* tetragonal Fe5NiB2 [I4/mcm]: r2SCAN density 7.50 g/cm³, energy above competing phases 108 meV/atom, cohesive energy 5.15 eV/atom, states at Fermi level 0.57 per eV per atom
* orthorhombic Hf3RuRh4 [Pbam]: r2SCAN density 13.52 g/cm³, energy above competing phases 24 meV/atom, cohesive energy 6.75 eV/atom, states at Fermi level 0.51 per eV per atom
* TiNb3N4 [Pm-3m]: r2SCAN density 7.60 g/cm³, energy above competing phases 178 meV/atom, cohesive energy 6.70 eV/atom, states at Fermi level 0.46 per eV per atom
* cubic MnCo7 [Im-3m]: r2SCAN density 8.60 g/cm³, energy above competing phases -12 meV/atom, cohesive energy 4.61 eV/atom, states at Fermi level 0.72 per eV per atom
* In2Ga4O9 [P-3c1]: r2SCAN density 6.80 g/cm³, energy above competing phases 51 meV/atom, cohesive energy 4.74 eV/atom
* orthorhombic NaCu2O2 [Pnma]: r2SCAN density 5.13 g/cm³, energy above competing phases -34 meV/atom, cohesive energy 3.91 eV/atom
* hexagonal Cu3Ga [P63/mmc]: r2SCAN density 8.91 g/cm³, energy above competing phases -4 meV/atom, cohesive energy 3.74 eV/atom, states at Fermi level 0.30 per eV per atom
* rhombohedral YZr3N4 [R-3m]: r2SCAN density 6.90 g/cm³, energy above competing phases 13 meV/atom, cohesive energy 6.99 eV/atom, states at Fermi level 0.29 per eV per atom
* trigonal YZr5N6 [P-3m1]: r2SCAN density 7.02 g/cm³, cohesive energy 7.05 eV/atom, states at Fermi level 0.285 per eV per atom
* tetragonal ScV2O4 [I41/amd]: r2SCAN+U density 4.41 g/cm³, energy above competing phases 27 meV/atom, states at Fermi level 0.14 per eV per atom
* monoclinic MnCo4Pb6 [Cm]: r2SCAN density 10.85 g/cm³, energy above competing phases 381 meV/atom, cohesive energy 3.21 eV/atom, states at Fermi level 0.45 per eV per atom
* monoclinic Ca2PdSi [P21/m]: r2SCAN density 3.61 g/cm³, energy above competing phases 51 meV/atom, cohesive energy 3.91 eV/atom, states at Fermi level 0.28 per eV per atom
* cubic CaAcZn2 [Fm-3m]: r2SCAN density 6.03 g/cm³, energy above competing phases -21 meV/atom, cohesive energy 2.42 eV/atom, states at Fermi level 0.63 per eV per atom
* Mn3GaN [Pm-3m]: r2SCAN density 6.52 g/cm³, cohesive energy 3.87 eV/atom, states at Fermi level 0.532 per eV per atom
* rhombohedral PrTiN2 [R-3m]: r2SCAN density 7.00 g/cm³, energy above competing phases 207 meV/atom, states at Fermi level 0.31 per eV per atom
* hexagonal RbBeAs [P63/mmc]: r2SCAN+rVV10 density 3.89 g/cm³, energy above competing phases 61 meV/atom, cohesive energy 3.09 eV/atom
* orthorhombic TiPt2 [Immm]: r2SCAN density 15.90 g/cm³, energy above competing phases 43 meV/atom, cohesive energy 6.27 eV/atom, states at Fermi level 0.56 per eV per atom
* CsS4 [Pbcm]: r2SCAN+rVV10 density 3.02 g/cm³, energy above competing phases 9 meV/atom, cohesive energy 3.16 eV/atom
* Cu3Ga3SiSe8 [P-4]: r2SCAN density 5.23 g/cm³, energy above competing phases 6 meV/atom, cohesive energy 3.57 eV/atom
* monoclinic Ag3ZrF7 [Cm]: r2SCAN density 5.69 g/cm³, energy above competing phases 15 meV/atom, cohesive energy 4.33 eV/atom
* monoclinic NaCu3F7 [C2/c]: r2SCAN+U+rVV10 density 4.50 g/cm³, energy above competing phases 7 meV/atom
* Fe12As5 [R32]: r2SCAN density 7.84 g/cm³, energy above competing phases 72 meV/atom, cohesive energy 4.13 eV/atom, states at Fermi level 0.45 per eV per atom
* orthorhombic Ba2MnTe3 [Pnma]: r2SCAN density 5.30 g/cm³, energy above competing phases -8 meV/atom, cohesive energy 3.98 eV/atom
* monoclinic KCo2Se3 [P21/m]: r2SCAN density 4.95 g/cm³, energy above competing phases 49 meV/atom, cohesive energy 3.56 eV/atom